First-principles data

According to r2SCAN+rVV10, bilayer MoSSe with the S–S interface (Se–Mo–S/S–Mo–Se) and AbA BcB stacking (-2% equibiaxial strain, bottom-up stacking notation, uppercase anions) (remark: not checked against measurements) has a valence band maximum relative to the vacuum above (at Γ) of -5.027 eV, a share of the valence band maximum on layer 1 from the bottom of 48 %, a share of the valence band maximum on layer 2 from the bottom of 52 %, a conduction band minimum relative to the vacuum above (at 0.53 of the way from Γ to K) of -3.802 eV, a share of the conduction band minimum on layer 1 from the bottom of 61 % and a share of the conduction band minimum on layer 2 from the bottom of 39 %.

According to HSE06 on r2SCAN+rVV10 geometries, monolayer WS2 on a polar monolayer of α-In2Se3 (√7×√7 on 2×2 cells, rotated by 19°, the polar layer strained to fit, the polar layer's dipole towards WS2, which lies on its fourfold side) (remark: not checked against measurements) has a valence band maximum relative to the vacuum above (at 0.82 of the way from Γ to M in the supercell's folded zone) of -5.806 eV, a share of the valence band maximum on layer 1 from the bottom of 100 %, a share of the valence band maximum on layer 2 from the bottom of 0.00 %, a conduction band minimum relative to the vacuum above (at Γ in the supercell's folded zone) of -4.377 eV, a share of the conduction band minimum on layer 1 from the bottom of 94 % and a share of the conduction band minimum on layer 2 from the bottom of 6 %.

According to HSE06 on r2SCAN+rVV10 geometries, a MoS2 multilayer of 6 layers in the AbA BcB AbA CaC AbA BcB stacking order (registry given bottom first, anions in caps) (remark: not checked against measurements) has a valence band maximum relative to the vacuum above (at Γ) of -5.788 eV, a share of the valence band maximum on layer 1 from the bottom of 7 %, a share of the valence band maximum on layer 2 from the bottom of 29 %, a share of the valence band maximum on layer 3 from the bottom of 32 %, a share of the valence band maximum on layer 4 from the bottom of 19 % and a share of the valence band maximum on layer 5 from the bottom of 10 %.

At the optB86b-vdW level, a single GaSe sheet placed on a single polar sheet of CuBiP2Se6 ((√3×√3)R30° on (1×1), polar layer strained to fit, with GaSe on its Cu-bearing face and its dipole pointing toward that face) (remark: not checked against measurements) shows a valence band maximum relative to the vacuum above of -5.630 eV and a conduction band minimum relative to the vacuum above of -4.443 eV.

According to rev-vdW-DF2 with spin-orbit coupling, a bilayer of H-MoSTe (S-Mo-Te from the bottom) in AbA CbC stacking (registry given bottom first, anions in caps) (remark: not checked against measurements; rough, as the gap is nearly or fully closed) has a valence band maximum relative to the vacuum above (at 0.03 of the way from Γ to K) of -3.575 eV, a share of the valence band maximum on layer 1 from the bottom of 97 %, a share of the valence band maximum on layer 2 from the bottom of 3 %, a conduction band minimum relative to the vacuum above (at K) of -3.535 eV, a share of the conduction band minimum on layer 1 from the bottom of 0.00 % and a share of the conduction band minimum on layer 2 from the bottom of 100 %.

According to LDA, a parallel bilayer of CdI2 in AbC AbC stacking (sites lettered from the bottom, anions in capitals) (remark: not checked against measurements) has a valence band maximum relative to the vacuum above of -6.284 eV and a conduction band minimum relative to the vacuum above of -4.074 eV.